When the conversion of surface-bound SiI2N(C(CH3)(NCH(CH3)2))(CH(CH3)2) to surface-bound SiIN(C(CH3)(NCH(CH3)2))(CH(CH3)2) plus one iodine adatom on the cobalt/silicon-terminated (110) face of CoSi2 is calculated with rev-vdW-DF2 (remark: not checked against measurements), the reaction energy (each species adsorbed separately) is -0.25 eV.
We ran RPBE//rev-vdW-DF2 on the reaction AlH2(iPr-amd)* → AlH(iPr-amd)* + H* on Al/Cu-terminated θ-CuAl2(101) (iPr-amd: N,N'-diisopropylacetamidinate) (remark: this method puts whole depositions too far uphill) and found that its reaction energy (each species adsorbed separately) is -0.93 eV.
We ran r2SCAN+rVV10//rev-vdW-DF2 on the step Al(CH3)2Cl2* + ZrCl3* → Zr(CH3)Cl3* + Al(CH3)Cl2* on ZrAl3(110) (D0_23 structure, Al-terminated) (remark: this method puts whole depositions too far uphill) and found that its reaction energy (each species adsorbed separately) is -1.07 eV.
We ran r2SCAN+rVV10//rev-vdW-DF2 on the reaction CHCHCCHC* → CHCHCCH* + C* on Al-terminated NiAl(100) (remark: not checked against measurements) and found that its reaction energy (each species adsorbed separately) is -0.48 eV.
When the reaction AlH(Cp)* → Al(Cp)* + H* on Al-terminated Ni2Al3(10-11) is calculated with rev-vdW-DF2 (remark: this method puts whole depositions too far uphill), the reaction energy (each species adsorbed separately) is -0.02 eV.
When the reaction Si2H5* → SiH(SiH3)* + H* (decomposition of an adsorbed fragment; the group's H moves to a surface Ge atom that is bonded to its site, and its Si atom bonds to a surface Ge atom that is bonded to its site) at neighbouring atoms of two dimers in one row (Ge-Si2H5 and Ge-H) on (001)-(2×1) surface of Ge, clean away from the reaction site (A = 2.56 nm² per surface cell) is calculated with r2SCAN+rVV10 (remark: not checked against measurements; a state with two lone dangling bonds may have a lower, spin-polarized form), the reaction energy is 0.13 eV.
We ran rev-vdW-DF2 on the reaction HI* → H* + I* on Ru(0001) precovered with 1.9 (MeCp) per nm² (in-plane cell area 1.59 nm²) (remark: not checked against measurements) and found that its reaction energy (each species adsorbed separately) is -2.42 eV.
When the surface step HI* + F* → HF* + I* on an Rh(111) slab carrying 11.9 preadsorbed F atoms per nm² (in-plane cell area 1.01 nm²) is calculated with optB88-vdW//rev-vdW-DF2 (remark: not checked against measurements; an adsorbed state may be short-lived), the reaction energy (each species adsorbed separately) is -2.82 eV.
We ran rev-vdW-DF2 on the CCHCHCHCCHCHC* fragmentation step giving CHCHCCHCHC* + CHC* on an Pt(111) slab (remark: not checked against measurements) and found that its reaction energy (each species adsorbed separately) is 0.69 eV.
When the reaction Si2Cl6 → SiCl3* + SiCl3* (dissociative adsorption; SiCl3 = trichlorosilyl) on bare GaN(10-10) (in-plane supercell area of 0.99 nm²) is calculated with r2SCAN+rVV10 (remark: not checked against measurements), the reaction energy (from the separated reactants to the product) is -3.06 eV.
We ran rev-vdW-DF2 on the surface step H2O* + Cl* → HCl* + OH* on the Ni/Si-terminated (010) surface of NiSi, indexed with axes b < a < c (remark: not checked against measurements) and found that its reaction energy (each species adsorbed separately) is 0.51 eV.
When the reaction MoO2(acac)2* + H* → MoO2(acac)* + Hacac* on Mo(111) (Hacac: acetylacetone (enol), acac: acetylacetonate) is calculated with rev-vdW-DF2 (remark: this method puts whole depositions too far uphill), the reaction energy (each species adsorbed separately) is -0.19 eV.
We ran rev-vdW-DF2 on Hf(CH3)* → Hf(CH2)* + H* on Hf/N-terminated HfN(100) (remark: this method puts whole depositions too far uphill) and found that its reaction energy (each species adsorbed separately) is -0.10 eV.
We ran rev-vdW-DF2 on the elementary step *SiBrCl → *SiCl + *Br on tetragonal-phase MoSi2(110) with mixed Mo/Si termination (remark: not checked against measurements) and found that its reaction energy (each species adsorbed separately) is -0.32 eV.
We ran r2SCAN on r2SCAN+rVV10 geometries on the reaction Si-O + HCl → Si-Cl + H-O of one molecule with one Si-O bond in La2Si2O7 (amorphous) (on average for 2 bonds taken as representative) (remark: the same calculation in r2SCAN+rVV10 missed its lab check on reaction energies; a learned potential made the glass; the search is unsure in glasses with a metal; many such bonds gave no path; at some sites it includes a lasting rearrangement of the glass) and found that its reaction energy (from the free gas and the empty glass, negative if favourable) is 2.33 eV.
When the reaction O-Mn(C5H5)* + H2O + H2O → O-Mn(OH)* + CpH + H2O (co-reactant's ligand exchange; following O-H* + MnCp2 → O-Mn(C5H5)* + CpH; the grafted Mn is bonded to one O and one OH of the surface) on hydroxylated α-cristobalite SiO2(101) with 4.9 single silanols per nm² (A = 1.63 nm² per surface cell) is calculated with r2SCAN+rVV10 (remark: not checked against measurements; a second program differs on some of this step's energies; the reference surface isn't in its lowest form; the reference surface relaxed to a lower form), the reaction energy (from the separated reactants to the separated products) is 0.14 eV, the reaction energy (from the separated reactants to the adsorbed products, before desorption) is -1.10 eV and the desorption energy of both gaseous products is 1.23 eV.